Calculated properties

## GaHfMg (P63/mmc)
r2SCAN results
average Bader volume of Mg: 5.8 Å³
average Bader volume of Hf: 20.2 Å³
average Bader volume of Ga: 29.5 Å³

## Zn2BaGe2 (P4/nmm)
r2SCAN results
average Bader volume of Ba: 25.4 Å³
average Bader volume of Zn: 16.8 Å³
average Bader volume of Ge: 24.4 Å³

## Al4GaRh (I41/amd)
r2SCAN results
average Bader volume of Rh: 36.8 Å³
average Bader volume of Ga: 30.4 Å³
average Bader volume of Al: 9.2 Å³

## Rh5Sc3 (Cmmm)
r2SCAN results
average Bader volume of Sc: 9.7 Å³
average Bader volume of Rh: 19.2 Å³

## Br (Cmce)
r²SCAN+rVV10 results
average Bader volume of Br: 30.5 Å³

## VMnRuAl (P4mm)
r2SCAN results
average Bader volume of V: 10.5 Å³
average Bader volume of Mn: 14.5 Å³
average Bader volume of Ru: 21.4 Å³
average Bader volume of Al: 7.7 Å³

## Ga2ScSr (P4/mmm)
r2SCAN results
average Bader volume of Sr: 20.3 Å³
average Bader volume of Sc: 12.8 Å³
average Bader volume of Ga: 30.1 Å³

## Ir4SmB4 (P42/n)
r2SCAN results
average Bader volume of Sm: 17.1 Å³
average Bader volume of Ir: 17.5 Å³
average Bader volume of B: 7.1 Å³

## ZrCuLa2O6 (P21/m)
r²SCAN+U results
average Bader volume of La: 17.9 Å³
average Bader volume of Cu: 9.1 Å³
average Bader volume of Zr: 9.9 Å³
average Bader volume of O: 13.0 Å³

## Mg2LaN2 (P-3m1)
r2SCAN results
average Bader volume of La: 22.0 Å³
average Bader volume of Mg: 5.2 Å³
average Bader volume of N: 19.4 Å³

## AuNb4Ta4 (I4/mmm)
r2SCAN results
average Bader volume of Ta: 17.7 Å³
average Bader volume of Nb: 17.0 Å³
average Bader volume of Au: 22.4 Å³

## AgRb2AsCl6 (Fm-3m)
r²SCAN+rVV10 results
average Bader volume of Rb: 28.9 Å³
average Bader volume of Ag: 17.5 Å³
average Bader volume of As: 13.8 Å³
average Bader volume of Cl: 29.9 Å³

## Sr3Pb3SnS8 (R-3m)
r²SCAN+rVV10 results
average Bader volume of Sr: 19.0 Å³
average Bader volume of Pb: 25.5 Å³
average Bader volume of Sn: 15.1 Å³
average Bader volume of S: 32.5 Å³

## Ni3CuSe8 (C2/m)
r2SCAN results
average Bader volume of Cu: 11.6 Å³
average Bader volume of Ni: 10.6 Å³
average Bader volume of Se: 22.6 Å³

## W2EuTlO8 (C2/c)
r2SCAN results
average Bader volume of Tl: 25.8 Å³
average Bader volume of Eu: 14.7 Å³
average Bader volume of W: 9.2 Å³
average Bader volume of O: 13.2 Å³

## Ga6RhMg2 (P-3m1)
r2SCAN results
average Bader volume of Mg: 6.8 Å³
average Bader volume of Rh: 25.7 Å³
average Bader volume of Ga: 19.1 Å³

## AlAgCa2 (P4/mmm)
r2SCAN results
average Bader volume of Ca: 15.1 Å³
average Bader volume of Ag: 34.1 Å³
average Bader volume of Al: 37.2 Å³

## C2H8CdCl3N (P21/c)
r²SCAN+rVV10 results
average Bader volume of N: 10.3 Å³
average Bader volume of H: 5.6 Å³
average Bader volume of Cd: 15.9 Å³
average Bader volume of C: 9.6 Å³
average Bader volume of Cl: 30.7 Å³

## RuCo3Sc2 (R-3m)
r2SCAN results
average Bader volume of Sc: 10.8 Å³
average Bader volume of Co: 15.0 Å³
average Bader volume of Ru: 20.3 Å³

## PtEr (Pnma)
r2SCAN results
average Bader volume of Er: 15.4 Å³
average Bader volume of Pt: 27.0 Å³

## Mo4U2Rb6O21 (P-1)
r2SCAN results
average Bader volume of Rb: 26.3 Å³
average Bader volume of U: 14.3 Å³
average Bader volume of Mo: 11.1 Å³
average Bader volume of O: 17.4 Å³

## Ag2BaSe2 (I4/mmm)
r²SCAN+rVV10 results
average Bader volume of Ag: 19.5 Å³
average Bader volume of Ba: 26.9 Å³
average Bader volume of Se: 28.4 Å³

## In2SrBa (P4/mmm)
r2SCAN results
average Bader volume of Ba: 31.8 Å³
average Bader volume of Sr: 21.6 Å³
average Bader volume of In: 45.4 Å³

## C22H12Cl2 (P21/c)
r²SCAN+rVV10 results
average Bader volume of C: 10.2 Å³
average Bader volume of H: 6.8 Å³
average Bader volume of Cl: 29.2 Å³

## Cu2CaP4 (Fddd)
r2SCAN results
average Bader volume of Ca: 14.6 Å³
average Bader volume of Cu: 14.0 Å³
average Bader volume of P: 19.9 Å³

## TiAl2Ca3Si3O13F2 (P-1)
r2SCAN results
average Bader volume of Ca: 11.6 Å³
average Bader volume of Al: 3.1 Å³
average Bader volume of Ti: 6.7 Å³
average Bader volume of Si: 2.8 Å³
average Bader volume of O: 14.3 Å³
average Bader volume of F: 11.2 Å³

## PaKRb2Se4 (P2/m)
r²SCAN+rVV10 results
average Bader volume of Rb: 30.0 Å³
average Bader volume of K: 20.7 Å³
average Bader volume of Pa: 20.8 Å³
average Bader volume of Se: 41.1 Å³

## K3ScZr2S6 (C2/m)
r2SCAN results
average Bader volume of K: 19.9 Å³
average Bader volume of Sc: 10.6 Å³
average Bader volume of Zr: 13.6 Å³
average Bader volume of S: 29.1 Å³

## Ta3S4 (P63/m)
r2SCAN results
average Bader volume of Ta: 13.2 Å³
average Bader volume of S: 21.9 Å³

## Pt7ScY2P3 (I-4m2)
r2SCAN results
average Bader volume of Y: 14.3 Å³
average Bader volume of Sc: 9.4 Å³
average Bader volume of Pt: 20.1 Å³
average Bader volume of P: 14.4 Å³

## La6AuGe2 (Immm)
r2SCAN results
average Bader volume of La: 29.9 Å³
average Bader volume of Au: 39.8 Å³
average Bader volume of Ge: 30.2 Å³

## Zr6Sb2P (P-62m)
r2SCAN results
average Bader volume of Zr: 17.9 Å³
average Bader volume of Sb: 31.0 Å³
average Bader volume of P: 22.5 Å³